Q: What does OFR2 give for PbSnIn<sub>7</sub> (space group P312)?
A: The formation energy from the elements is 0.0 eV per atom.

Q: What does HSE06 give for Ru<sub>2</sub>PbO<sub>6</sub> (space group P-31m)?
A: The formation energy from the elements is -0.8 eV per atom.

Q: What does vdW-DF3-opt2 give for PdTa<sub>2</sub> (space group P4/nmm)?
A: The D(E) averaged from about 0.2 eV below to about 0.2 eV above E<sub>F</sub> is 0.808 states/eV per atom.

Q: What does PBEsol give for Al<sub>2</sub>Au<sub>2</sub>Se<sub>3</sub>S (space group P1)?
A: The formation energy from the elements is -0.5 eV per atom.

Q: What does HSE06 give for GaCo<sub>2</sub>Sc<sub>3</sub> (space group P4/mmm) (-3.6% uniaxial strain along [001]) (remark: doubtful)?
A: The energy relative to the unstrained structure is 9.894 meV per atom.

Task: estimate the LDA result for IrGaGe (space group F-43m) (remark: without LO-TO splitting).
Answer: highest Γ-point phonon frequency 180 cm-1

Task: estimate the PBEsol result for AlB2-type HfB2 (space group P6/mmm) (+1.5% uniaxial strain along [11-20]) (remark: without LO-TO splitting).
Answer: highest Γ-point phonon frequency 817 cm-1

Q: What does r2SCAN give for AlGaN<sub>2</sub> (space group Cm) (+2.25% uniaxial strain along [100])?
A: The longest N–X distance (X = first-shell neighbor) is 1.968 Å and the mean transverse strain ε<sub>trans</sub> is -0.535 %.

Q: What does PBEsol give for SnGe<sub>8</sub>Si<sub>3</sub> (space group P3m1)?
A: The volume per atom is 23 Å³/atom.

Task: estimate the PBEsol result for In4BiSb3 (space group I4mm) (at 0.5 GPa) (remark: doubtful: it relaxed to a cell whose proportions differ from the given one's by over 8%).
Answer: volume per atom 28 Å³/atom

Task: estimate the PBEsol result for ZnRh<sub>3</sub>Ca<sub>2</sub> (space group R-3m).
Answer: bulk modulus 119 GPa

Task: estimate the PBEsol result for SnSc<sub>6</sub>SiO<sub>2</sub> (space group Fm-3m).
Answer: formation energy from the elements -1.6 eV per atom

Q: What does PBEsol give for AlAcF<sub>6</sub> (space group R-3m) (at 8 GPa) (remark: without LO-TO splitting)?
A: The highest Γ-point phonon frequency is 640 cm-1.

Task: estimate the SevenNet-l3i5 (machine-learned potential) result for InGaPBi (space group P3m1).
Answer: volume per atom 30 Å³/atom

Task: estimate the PBEsol result for wurtzite BeSe (space group P63mc) (+3% shear strain between [1-100] and [11-20]).
Answer: min. optical phonon freq. at Γ (imag. as negative) 93.46 cm-1, mean κ<sub>lat</sub> (T = 300 K) 86.57 W m-1 K-1, basal-plane (⊥ c) lattice thermal conductivity at room temperature 87.68 W m-1 K-1, c-axis component of the lattice thermal conductivity tensor at room temperature 84.34 W m-1 K-1 and directionally averaged lattice thermal conductivity at room temperature without isotope scattering 193.9 W m-1 K-1

Task: estimate the r2SCAN result for InHf<sub>5</sub> (space group P4/mmm).
Answer: formation energy from the elements 0.0 eV per atom

Task: estimate the PBEsol result for CdZn5S6 (space group R3m).
Answer: volume per atom 20 Å³/atom

Q: What does HSE06+D3(BJ) give for 2H-vanadium(IV) telluride (space group P6<sub>3</sub>/mmc) (remark: without LO-TO splitting)?
A: The highest Γ-point phonon frequency is 334 cm-1.

Q: What does SOGGA give for PbTl<sub>2</sub>HgBr<sub>4</sub> (space group C2/m)?
A: The reciprocal of the direction-averaged inverse hole effective mass is 0.520 m₀.

Q: What does PBEsol give for Mn<sub>4</sub>ZrTa (space group F-43m) (on the lattice of HfZrMn4)?
A: The min. optical phonon freq. at Γ (imag. as negative) is 123.2 cm-1.

Q: What does MS-B86bl give for CoFe2Cu2 (space group P2/m)?
A: The D(E) averaged from about 0.4 eV below to about 0.4 eV above E<sub>F</sub> is 0.659 states/eV per atom, the spin polarisation near the Fermi level is -52.48 % and the highest spin magnetic moment among all atomic sites is 2.749 μB.

Q: What does HSE06 give for Al<sub>2</sub>AgNaS<sub>4</sub> (space group I-4) (remark: without LO-TO splitting)?
A: The highest Γ-point phonon frequency is 445 cm-1.

Task: estimate the r2SCAN result for TiTa2W3 (space group P4/mmm).
Answer: basal-plane resistivity due to electron-phonon scattering at room temperature 12.95 micro-ohm cm, phonon-induced electrical resistivity in the c direction at room temperature 16.39 micro-ohm cm, electron-phonon coupling parameter 0.723 and electronic MFP λ<sub>e</sub> (T = 300 K) 4.890 nm

Q: What does r2SCAN give for Ni<sub>3</sub>Ti<sub>2</sub>ZrSi<sub>3</sub> (space group P3m1) (on the lattice of ZrTi2Pt3Si3)?
A: The min. optical phonon freq. at Γ (imag. as negative) is 98.71 cm-1.